DFT results

Within DD-PBE0 on HSE06 geometries, a N monovacancy adjacent to Mg at the Al position (V_N–Mg_Al) in wurtzite AlN (P63mc) (charge -1, spin 1/2, about Cs symmetry, nucleus: N with 4 Al at 1.87 to 1.91 Å, 4.87 Å from the atom with the most spin, mean of 2 alike) is found to have an isotropic ¹⁴N hyperfine coupling a of 21.6 MHz, an axial ¹⁴N hyperfine coupling b (A∥ = a + 2b) of 1.88 MHz, a quadrupole coupling eQVzz/h of ¹⁴N of -0.08 MHz and a net spin on the atom (in its Voronoi cell) of 0.046 electrons.
Zn at the Ga position adjacent to As at the N position (Zn_Ga–As_N) in hexagonal GaN (charge 0, spin 1/2, about Cs symmetry, nucleus: N with 3 Ga at 1.92 to 1.93 Å and 1 Zn at 1.96 Å, 3.27 Å from the atom with the most spin) was studied in r2SCAN on HSE06 geometries (remark: in a test radical the isotropic part was over 25% off the all-electron value), where its isotropic ¹⁴N hyperfine coupling a equals 8.11 MHz and its axial ¹⁴N hyperfine coupling b (A∥ = a + 2b) equals 3.80 MHz.